Simulation summary

- CaAu2O4 (space group I41/a), Tm on Ca's site: r²SCAN with HSE06 band edges (remark: further charges may be stable) unpaired electron count excluding 4f shells at charge +1 0.00, unpaired electron count excluding 4f shells at charge 0 1